Simulation summary

hexagonal Mn<sub>2</sub>Ni<sub>3</sub>Ga (#194) (double counting: fixed, bands: r2scan, kelvin: 600) was studied in r2SCAN+DMFT at 600 K with a fixed double counting, paramagnetic, where its band gap of the paramagnetic state from DMFT equals 0.0 eV, its largest long-time local moment (z component, paramagnetic DMFT) equals 3.67 μB and its largest equal-time local moment along one axis in DMFT equals 3.81 μB.
hexagonal ScRhB (#189) was studied in r2SCAN, where its ρ equals 6.82 g/cm3, its energy relative to the most stable decomposition products equals 107 meV/atom, its cohesive energy (E<sub>coh</sub>) equals 6.06 eV atom⁻¹ and its density of states at the Fermi energy equals 0.31 per eV per atom.
Sn2IrO6 (P21/c) was studied in r2SCAN+rVV10, where its ρ equals 8.44 g/cm3, its energy relative to the most stable decomposition products equals 22 meV/atom, its cohesive energy (E<sub>coh</sub>) equals 5.12 eV atom⁻¹ and its density of states at the Fermi energy equals 0.19 per eV per atom.
rhombohedral AcAgAlNbO<sub>6</sub> (#146) was studied in r2SCAN, where its ρ equals 7.70 g/cm3, its energy relative to the most stable decomposition products equals 97 meV/atom and its cohesive energy (E<sub>coh</sub>) equals 6.18 eV atom⁻¹.